First-principles data

ordered AlP0.75As0.25(11-20) surface in P3m1, trigonal, film 9.7 angstroms in thickness; MS-PBEl; IP: 5.72 eV
antimony trisulfide in P21/c, monoclinic, two-dimensional crystal, layer count 4; HISS; IP: 6.54 eV
B2S2O9 in C2, monoclinic, two-dimensional crystal, layer count 3; DFT (LDA); IP: 9.28 eV
KHgS (potassium mercury sulfide) in C2/m, monoclinic, (0 0 1) surface, film 7.1 angstroms in thickness; DFT-PBEsol; IP: 3.09 eV
Ca2PN3(0 0 1) surface in Cmce, orthorhombic, film 5.6 angstroms in thickness; DFT-HSE06; IP: 4.65 eV
SnGeSTe in Pm, monoclinic, two-dimensional crystal, 1-layer slab; DFT-r2SCAN (remark: doubtful); IP: 4.79 eV
Cd2HgSSe2(11-20) surface in P3m1, trigonal, film 4.3 angstroms in thickness; DFT-r2SCAN; IP: 5.89 eV
K2SnBr4 in C2/m, (100) surface, 12.4 Å film; DFT-r2SCAN; IP: 6.50 eV
BeAg2SnSe4 (beryllium silver tin selenide) in I-4, tetragonal, (1 0 0) surface, film 5.9 angstroms in thickness; DFT-HSE06; IP: 5.64 eV
double perovskite strontium yttrium tantalate(0 1 0) surface, film 5.9 angstroms in thickness; HISS+SOC; IP: 6.42 eV
Al5PSb4 in I-4, (100) surface, 19.0 Å film; DFT-r2SCAN; IP: 4.87 eV
Bi2Sb2S3Te3, two-dimensional crystal; DFT (LDA); IP: 5.55 eV
SrOsO3 (strontium osmium oxide) in C2/m, monoclinic, (0 0 1) surface, film 8.2 angstroms in thickness; DFT-r2SCAN; IP: 4.21 eV
NH4At(1 1 0) surface in P-43m, cubic, film 12.3 angstroms in thickness; DFT-HSE06; IP: 5.45 eV
Cs2BaCd2O4 (cesium barium cadmium oxide) in C2/m, monoclinic, (0 1 0) surface, film 5.9 angstroms in thickness; DFT-PBEsol; IP: 3.71 eV
ScTlGeBr6 in P312, (11-20) surface, 3.5 Å film; DFT-r2SCAN; IP: 6.79 eV
Tl4InI5 in Immm, (010) surface, 13.7 Å film; DFT-PBEsol; IP: 4.89 eV
Cs2AgVS4 (cesium silver vanadium sulfide) in Fddd, orthorhombic, (0 1 0) surface, film 10.5 angstroms in thickness; DFT-PBEsol; IP: 4.51 eV
hexagonal YH3O3 in P63/m, (0001) surface, 7.0 Å film; vdW-DF-cx; IP: 5.53 eV
In4N3As(11-20) surface in P3m1, trigonal, film 3.7 angstroms in thickness; DFT-HSE06; IP: 5.82 eV
NaBi3O4Br2 in Amm2, (110) surface, 5.9 Å film; DFT-PBEsol; IP: 5.00 eV
Na3Ba3AsSb2, (10-10)-oriented slab, ~7 Å thick, indexed on the ordered crystal's axes, outermost Ba replaced by Sr; mBEEF; IP: 3.43 eV
SrZnAsF(1 0 0) surface in P4/nmm, tetragonal, film 6.1 angstroms in thickness; vdW-DF-C09; IP: 3.43 eV
AgCuO2 (silver copper oxide) in P21/c, monoclinic, (0 1 0) surface, film 6.5 angstroms in thickness; HISS; IP: 6.07 eV
TlHfS2F(0 1 0) surface in P21/m, monoclinic, film 12.7 angstroms in thickness; DFT-HSE06; IP: 6.09 eV
Sr3Cd2P4 (strontium cadmium phosphide) in C2/m, monoclinic, (0 1 0) surface, film 8.6 angstroms in thickness; DFT-r2SCAN; IP: 3.23 eV
Cd3S2Te(10-10) surface in P63mc, hexagonal, film 11.1 angstroms in thickness; DFT-r2SCAN; IP: 5.36 eV
Cs2HfCl4Br2(1 0 0) surface in C2/m, monoclinic, film 19.1 angstroms in thickness; r2SCAN+SOC; IP: 6.36 eV
Ca2CrNbO6 (calcium chromium niobium oxide) in P21/c, monoclinic, (0 1 0) surface, film 8.2 angstroms in thickness; DFT-HSE06 (remark: not the ground state); IP: 5.94 eV
CaThBr6 (calcium thorium bromide) in Pmma, orthorhombic, two-dimensional crystal, layer count 2; rVV10 (remark: doubtful: the cell may not be fully relaxed); IP: 6.56 eV
ordered Mg0.5Cd0.5O(0 1 0) surface in Pmmn, orthorhombic, film 6.7 angstroms in thickness; DFT-PBEsol; IP: 5.08 eV
magnesium selenate(1 0 0) surface in I-4, tetragonal, film 13.5 angstroms in thickness; DFT (LDA); IP: 8.75 eV